compound  symmetry  system  theory  formation energy [eV]
spinel CdGa2O4  Fd-3m  neutral Cd-on-Ga antisite, 28-atom cell, from the pure elements  SevenNet-0 (machine-learned potential)  3.13